Simulation summary

* CaMgZnAl (space group F-43m), at 1.5 GPa: HSE calculated band gap 0.0 eV